Simulation summary

crystal	symmetry	case	method	remark	result
amorphous ternary oxide containing indium and gallium in a mole ratio of 1 to 2	-	Ga atom (bonded to 5 O; 2.96 Å from the defect) at interstitial H (charge +1; as a hydroxyl; nearest metals Ga at 2.4 Å, Ga at 2.4 Å, Ga at 2.7 Å, Ga at 2.8 Å and Ga at 3.0 Å)	HSE06 on r2SCAN geometries	such values missed their lab check; a learned potential made the glass; includes a lasting rearrangement of the glass	quadrupole interaction constant C_Q of the ⁷¹Ga nucleus 22.3 MHz
gaseous RuCp	-	name: (cyclopentadienyl)ruthenium	PBE0-D3(BJ)//ωB97X-D3(BJ)	not checked against measurements	AIE 5.73 eV; vertical electron affinity EA_v 0.47 eV
trivalent germanium center (three Ge-Ge back bonds) plus added fluorine near the (001) Ge/HfO2 boundary	-	0.6 Å above the lower Ge(001)/HfO2 interface, in the Ge, interface 2	HSE06 hybrid DFT	one site in one model; the passivant also bonds to other atoms	total spin moment in charge state 0 0.00 Bohr magnetons; nearest-neighbor distance of the F atom, to Ge, charge state 0 1.825 Å; IAO charge of the F atom, charge state 0 -0.50 e
bare (0001)-oriented cobalt surface	-	Cl atom (bonded to 3 Co of the surface) of reacted SiMe3Cl (split into C2H6Si (on Co), CH3 (on Co) and Cl (on Co)), areal coverage of 1.19 per square nanometer	RPBE ΔSCF on r2SCAN+rVV10 geometries	its lab check passed, but had no case like this; other products may be lower	Fermi-referenced Cl 2p3/2 XPS binding energy calibrated to a single measured peak 198.75 eV
elementary step CCHCH(O)CCC* + * → CCCCHO* + CHC* on Mo(110)	-	-	rev-vdW-DF2	this method missed its lab check	energy barrier for the surface reaction from the adsorbed initial state 0.41 eV
clean Si(001)-2×1	-	reaction PH2C(CH3)3(g) → PHC(CH3)3* + H* (dissociative adsorption) at neighbouring atoms of two dimers in one row (bare Si and bare Si), 2.36 nm² cell	r2SCAN+rVV10	-	TS distance between the P and Si atoms that become bonded 2.26 Å; TS distance between the H and Si atoms that become bonded 1.80 Å; d(P–H) at the TS (bond cleaved) 1.78 Å; minimum possible magnitude of the imaginary frequency at the saddle point 892 cm-1
B2 AuCd	-	-	HSE06 hybrid DFT	not checked against measurements; the lattice has imaginary phonons at 295 K in one or more functionals	areal ballistic conductance for transport normal to the (001) plane 0.809 ×10¹⁵ S/m²; areal ballistic conductance for transport normal to the (110) plane 0.790 ×10¹⁵ S/m²; areal ballistic conductance for transport normal to the (111) plane 0.827 ×10¹⁵ S/m²; average Sharvin conductance per unit area over all plane orientations 0.804 ×10¹⁵ S/m²
Ge	Fd-3m	P on Ge's site at the 30° Shockley partial, Burgers vector 1/6⟨112⟩, line along ⟨110⟩, glide plane (111), core structure: glide set, with its core atoms paired along the line, one defect per 16.1 Å of line	r2SCAN meta-GGA	-	shortest bond length of P at the dislocation core in the +1 charge state 2.37 Å; net atomic charge of P at the dislocation core from Löwdin population analysis, charge state +1 0.08 e; distance of the lowest-energy site from the dislocation core centre, charge state +1 4.3 Å; Voronoi excess volume, before segregation, of its most favourable core site at charge +1 -4.8 %
asymmetrical 48° grain boundary (-1 1 0 2)/(-1 1 0 0) of hcp Ru	-	-	r2SCAN meta-GGA	not checked against measurements	excess energy of the grain boundary per unit area 1.52 J m⁻²
amorphous In-Ga-Zn oxide (In:Ga:Zn = 3:1:2)	-	In atom (bonded to 5 O; 2.98 Å from the defect) at interstitial H (charge +1; as a hydroxyl; nearest metals Zn at 2.4 Å, In at 2.5 Å, In at 2.7 Å, Ga at 3.0 Å and In at 3.0 Å)	r2SCAN meta-GGA	not checked against measurements; a learned potential made the glass; without the cell's charged background, about 0.2 eV higher per unit of positive charge; with the core hole its sign may differ	In 1s BE shift (initial state only) vs. mean In BE of the defect-free film 0.45 eV; In 1s binding energy shift without final-state effects, relative to the same atom in the absence of the defect 0.09 eV
single interstitial Ir atom in a-Ta39Al14N47	-	seeded in the largest open-volume sites and relaxed, site-averaged	r2SCAN meta-GGA	not checked against measurements; a learned potential made the glass; the glass settled further at some sites	formation energy in the Ir-rich limit (bulk Ir reference) 0.78 eV
N2* on mixed Ru/Si-terminated RuSi(110) (CsCl structure)	-	-	r2SCAN+rVV10//rev-vdW-DF2	the same calculation in rev-vdW-DF2 missed its lab check	binding energy to the surface (negative if bound) -0.59 eV; E_f (vs. NH3(g), H2(g)) 1.40 eV
an isolated pair of neutral As and Hf atoms	-	lowest electronic state found, relative to the separate atoms	scalar-relativistic PBE0	not checked against measurements	potential energy of interaction with the atoms 0.35 Å apart 8225.1 eV; potential energy of interaction with the atoms 0.4 Å apart 5563.6 eV; potential energy of interaction with the atoms 0.45 Å apart 3902.3 eV; potential energy of interaction with the atoms 0.5 Å apart 2807.2 eV; potential energy of interaction with the atoms 0.6 Å apart 1492.2 eV; potential energy of interaction with the atoms 0.7 Å apart 818.8 eV
amorphous SiO2 slab bearing 4.1 OH per square nanometer of surface	-	band of the antisymmetric C-H stretch of CH3 bonded to N (the higher in wavenumber of 2 such; 4 modes per cell) at the reacting site after the step O-H* + SiMe2(NMe2)2 → O-SiMe(NMe2)2* + CH4, supercell cross-section 1.5 nm²	r2SCAN+rVV10	such values missed their lab check in r2SCAN+rVV10; one small patch, and a learned potential made the glass; the product may have lower forms	lowest harmonic frequency in the band 3091 cm-1; highest harmonic normal-mode frequency within the band 3117 cm-1
amorphous InGaZnO4 (a-InGaZnO4)	-	In atom (with a share of the trapped electrons; neighbours O at 2.05, 2.22, 2.31, 2.32 and 2.47 Å; nearest metal In at 2.84 Å; 2.14 Å from the defect) at an O vacancy (charge 0; the missing O was bonded to 3 In and 1 Zn; nearest metals In at 1.3 Å, In at 2.1 Å, Zn at 2.2 Å, In at 2.9 Å and Ga at 3.0 Å)	r2SCAN ΔSCF	not checked against measurements; a learned potential made the glass	XPS chemical shift ΔEb of the In 3d level relative to its mean in the defect-free film -0.24 eV
Hf–N bond breaking by OH⁻(aq) in the Hf(OH)3-NHHf(OH)3 cluster model of an oxidized Hf nitride surface	-	with 3 extra water molecules treated explicitly, 1 mol L⁻¹ etchant, via hydrolysis	ωB97M-V/SMD//B3LYP-D4	this method missed its lab check; includes the metal's uptake of water; the metal may hold too few waters; forms with a further bridge, which can be much lower, were left out	G(reactant complex) − G(separated reactants) at 25 °C -181.5 kJ/mol; G(TS) − ΣG(isolated reactants) for Hf–N bond cleavage at 25 °C -133.9 kJ/mol; ΔGPC relative to isolated reactants (T = 25 °C) -203.5 kJ/mol
wurtzite AlN with Er on 25% of the cation sites	-	stress-free, one quasi-random Al36Er12N48 cell, uniform polarization reversal through the layered hexagonal structure	DFT (PBEsol)	not checked against measurements	activation barrier for ferroelectric switching 182.8 meV per formula unit; reaction energy of polarization switching, E_final − E_initial, without dopant rearrangement 8.7 meV per formula unit; ½ΔP on switching, c-axis component 112.6 μC/cm2
Ge-H bond cleavage in GeH(SiH3)2-H (SiGe cluster model) by aqueous HF2⁻	-	with 3 extra water molecules treated explicitly, 1 mol L⁻¹ etchant, direct pathway involving no adduct	B3LYP-D4/C-PCM	this method missed its lab check; ωB97M-V's barriers for Ge and SiGe are far above those from measured etch rates	increase in Gibbs energy at 25 °C across the pair of points setting the barrier in ωB97M-V 138.9 kJ/mol
Hf0.5Zr0.5O2 in the polar orthorhombic Pca2_1 structure with Y replacing 6.25% and Ga replacing 6.25% of the cations, charge-balanced by vacancies on 3.12% of the O sites	-	σ = 0, single SQS configuration, Hf14Zr14Y2Ga2O62	HSE06 hybrid DFT	not checked against measurements	computed VBM–CBM gap (counting any defect levels) 5.21 eV
single interstitial Ge atom in a-SiO2	-	EF − E_VBM = Eg/2	r2SCAN+rVV10 on r2SCAN geometries	not checked against measurements; a learned potential made the glass; no lower charge was tried	ground-state charge state 0.00 e
displacement of 2 H2O from aqueous [Ga(H2O)6]³⁺ by one C3H10N2 to form [Ga(C3H10N2)(H2O)4]³⁺	-	ligand, in any protonation state: 1,3-diaminopropane	r2SCAN-D4/SMD//B3LYP-D4 with 12 explicit outer waters	the same calculation in ωB97M-V/SMD missed its lab check; the method's mean absolute error on like measurements is 1.9 log units	log10 K_assoc at T = 25 °C 9.4
wz-GaN:Be,Ti with 4.17% Be and 4.17% Ti as percentages of all cation sites	-	σ = 0, single SQS configuration, Ga44Be2Ti2N48	r2SCAN+rVV10	-	average Born effective charge of Ga perpendicular to the c axis 2.65 e; mean c-axis Born effective charge of Ga 2.79 e; average Born effective charge of Be perpendicular to the c axis 1.87 e; mean c-axis Born effective charge of Be 1.99 e; average Born effective charge of Ti perpendicular to the c axis 3.27 e; mean c-axis Born effective charge of Ti 3.75 e
O vacancy near the amorphous HfO2/amorphous In3GaZn2O8 interface	-	site in the amorphous In3GaZn2O8 film, 2.5 Å off interface 1, bonds to 3 indium and 1 zinc	HSE06 hybrid DFT	one site in one model; a metastable level; the glass itself may hold the carrier; this method missed its lab check	(+1/0) charge transition level above the a-In3GaZn2O8 VBM 2.13 eV; depth of the (+1/0) defect level below the conduction band edge of amorphous In3GaZn2O8 0.13 eV; (+1/0) charge transition level above the a-HfO2 VBM 2.45 eV; depth of the (+1/0) defect level below the conduction band edge of amorphous HfO2 3.11 eV
O vacancy near the amorphous ZrO2/amorphous Al2O3 interface	-	distance to interface 2 = 3.1 Å, in a-ZrO2, Zr coordination number 2	HSE06 hybrid DFT	one site in one model; the glass itself may hold the carrier; not converged with the cell's size; this method missed its lab check	(+1/0) charge transition level above the a-ZrO2 VBM 4.49 eV; depth of the (+1/0) defect level below the conduction band edge of amorphous ZrO2 0.58 eV; (+1/0) charge transition level above the a-Al2O3 VBM 4.10 eV; depth of the (+1/0) defect level below the conduction band edge of amorphous Al2O3 1.34 eV